PBEsol ΔSCF on r2SCAN geometries gives a pair made of a B substitutional and a Be substitutional (BC–BeC) in carbon (C) in Fd-3m, #227 (charge -1, atom: Be with 3 C at 1.60 Å and 1 B at 2.02 Å, part of the defect) (remark: such values missed their lab check, which had only other elements; one k-point can split like atoms by about 0.3 eV) a Be 1s core-level shift with respect to Be_C in the -2 charge state of 2.92 eV.